{"formula": "rhombohedral ordered CdS0.2Se0.6Te0.2", "sg": "R3m", "xc": "HSEsol", "lowest zone-centre optic mode frequency (negative when imaginary) [cm⁻¹]": 23.39}
{"formula": "tetragonal Al3BN2P2", "sg": "P-4m2", "case": "+2.4% biaxial strain in the (001) plane, other dimensions held", "xc": "PET-OMat-S+D3(BJ) (machine-learned potential)", "remark": "without LO-TO splitting", "top zone-centre optical mode [cm⁻¹]": 682}
{"formula": "monoclinic K2ZnZrS4", "sg": "P2/m", "xc": "PET-MAD-S 1.6 (machine-learned potential)", "bulk elastic modulus [GPa]": 51}
{"formula": "CdHgZn4S4Se2", "sg": "Cm", "xc": "SevenNet-l3i5 (machine-learned potential)", "E_f [eV per atom]": -0.64}
{"formula": "rhombohedral CsNCO", "sg": "R3m", "xc": "WC", "E_f [eV per atom]": -1.05}
{"formula": "monoclinic Ta4GeP3", "sg": "C2", "xc": "PBEsol", "density of states within about 0.4 eV of the Fermi energy [states/eV per atom]": 0.466, "polycrystalline shear modulus in the Voigt-Reuss-Hill approximation [GPa]": 112.0, "Young's modulus (Voigt–Reuss–Hill average) [GPa]": 284.5, "maximum zone-centre phonon frequency ω_max of the modelled cell [cm⁻¹]": 410.5, "Poisson's ratio from the Hill-averaged bulk and shear moduli": 0.271, "longitudinal wave velocity of the polycrystalline aggregate [km s⁻¹]": 5.536}
{"formula": "orthorhombic BeCd3Se2Te2", "sg": "Fmm2", "xc": "SG4", "volume per atom [Å³ per atom]": 27.6}
{"formula": "cubic SrHfF6", "sg": "Fm-3m", "case": "started as Fm-3m", "xc": "r2SCAN", "calculated electronic band gap [eV]": 8.05}